Calculations on a fluorine interstitial in WSi2 [I4/mmm] (in 1 bar HF + 1 bar H2, provided no compound precipitates) with r²SCAN+rVV10 on rescaled r²SCAN geometries (remark: not checked against measurements) yield a base-10 logarithm of the solid solubility of fluorine at 100 °C in atoms per matrix atom of -80.1, a base-10 logarithm of the solid solubility of fluorine at 400 °C in atoms per matrix atom of -46.3 and a base-10 logarithm of the solid solubility of fluorine at 800 °C in atoms per matrix atom of -30.6.

Calculations on the reactant complex of the gas-phase oxidative addition Ru(PhEt) + PH3 → RuH(PhEt)(PH2) (triplet; PhEt: ethylbenzene) with ωB97M-V//ωB97X-D3(BJ) (ωB97X-V for some structures) (remark: not checked against measurements) yield a H_rel (298 K, separated reactants as zero) of -139.7 kJ mol⁻¹.

Calculations on gaseous SiH2(OtBu) (name: (tert-butoxo)dihydridosilicon) with G0W0@ωB97X-D3(BJ)//ωB97X-D3(BJ) (remark: not checked against measurements) yield a binding energy of occupied level 1, counted from the highest, with levels of like energy grouped of 8.0 eV, a binding energy of occupied level 2, counted from the highest, with levels of like energy grouped of 10.9 eV, a binding energy of occupied level 3, counted from the highest, with levels of like energy grouped of 11.1 eV, a binding energy of occupied level 4, counted from the highest, with levels of like energy grouped of 11.5 eV, a binding energy of occupied level 5, counted from the highest, with levels of like energy grouped of 12.4 eV and a binding energy of occupied level 6, counted from the highest, with levels of like energy grouped of 13.0 eV.

Calculations on an In atom (bonded to 6 O at 2.10 to 2.59 Å) in amorphous indium gallium zinc oxide with an atomic ratio of In:Ga:Zn = 2:3:1 (quenched, defect-free, sample ID 3) with r2SCAN (remark: such values missed their lab check, which had only other elements; a learned potential made the glass) yield a ¹¹⁵In quadrupolar coupling constant C_Q of -196 MHz and an EFG asymmetry parameter η of 0.15.

Calculations on CH3C adsorbed on Al/Cu-terminated η2-CuAl(001) (axes b < c < a) with rev-vdW-DF2 (remark: this method missed its lab check) yield a ΔE_form (ref. CH4(g) and H2(g)) of 2.16 eV.

With r²SCAN+rVV10, we obtain for a free-standing (111) slab of polar orthorhombic (Pca21) HfO2 with 2 cation layers (polar c axis, 4 O replaced with F (2 F per O) on each face of a 45 Å² surface cell) (remark: not checked against measurements; it may have no barrier to the lower form; only metastable) a mean cation–F bond length for F with cation coordination number 3, film interior of 2.30 Å and an average net Bader charge of fluorine atoms bonded to 3 cations within the film of -0.80 e.

With optB88-vdW//rev-vdW-DF2, we obtain for AlClF2 on Al-terminated D0₂₃-ZrAl3(110) (remark: the same calculation in rev-vdW-DF2 missed its lab check on binding energies) a ΔG_ads (harmonic approximation, 200 °C, 10 Pa) of -1.02 eV, a ΔG_ads (harmonic approximation, 300 °C, 10 Pa) of -0.76 eV and a ΔG_ads (harmonic approximation, 400 °C, 10 Pa) of -0.50 eV.

With rev-vdW-DF2, we obtain for the reaction CHCHNH2* → CHCHNH* + H* on Co/Si-terminated CoSi2(110) (remark: not checked against measurements) a reaction energy with each species adsorbed separately of -0.48 eV.

With PBE0-D3(BJ)/SMD//B3LYP-D4, we obtain for the aqueous cleavage of the Zr-O bond of Zr(OH)3-OZr(OH)3 (a cluster model of ZrO2) by acid hydrolysis with H3O⁺ (no further explicit waters, etchant at 1 mol/L, hydrolysis) (remark: this method missed its lab check; the change with temperature is unreliable; the metal has fewer neighbors than in many solids, so may react far more easily than its film; the metal may hold too few waters; with so few waters the barrier may be far off; ωB97M-V's barriers on metals are below measured ones; forms with a further bridge, which can be much lower, were left out) a log10(k_Eyring/s⁻¹) per bond at 80 °C with 1 mol/L etchant of 4.6 and a log10(k_Eyring/s⁻¹) per bond at 160 °C with 1 mol/L etchant of 6.1.

Calculations on a Zn atom (bonded to 4 O; 3.68 Å from the defect) at an O vacancy (charge 0; the missing O was bonded to 3 In and 1 Zn; nearest metals In at 2.2 Å, In at 2.3 Å, Zn at 2.4 Å, Zn at 3.2 Å and Zn at 3.2 Å) in amorphous indium gallium zinc oxide with an atomic ratio of In:Ga:Zn = 2:1:3 with r2SCAN (remark: such values missed their lab check; a learned potential made the glass; it may ionize in a larger cell; includes a lasting rearrangement of the glass) yield an electric quadrupole interaction constant C_Q(⁶⁷Zn) of -19.9 MHz and an EFG asymmetry parameter η of 0.06.

Calculations on cyclo-C(CH2)CHCHCHCH adsorbed on Ir(100) with detailed balance with unit sticking on rev-vdW-DF2 (remark: this method missed its lab check on binding energies) yield a log10 of the thermal desorption rate constant k_des in s⁻¹ at 200 °C of -26.9, a log10 of the thermal desorption rate constant k_des in s⁻¹ at 300 °C of -18.9 and a log10 of the thermal desorption rate constant k_des in s⁻¹ at 400 °C of -13.3.

With HSE06, we obtain for a substitutional tin dopant adjacent to a substitutional aluminum dopant in diamond cubic Si (N↑ − N↓ equivalent to 1 μB at q = 0 and 0 μB at q = -1) (remark: the pair isn't bound at some charges; from an extrapolated curve; such barriers missed their lab check, and real ones can be far lower) an E_b,n (classical, CC diagram, q = 0 before capture) of 0.81 eV, an electron capture barrier from Marcus theory (initial charge state 0) of 1.25 eV, a classical hole capture barrier at charge -1 from the configuration coordinate diagram of 0.02 eV and a Marcus barrier for valence-band hole capture by the -1 charge state of 0.01 eV.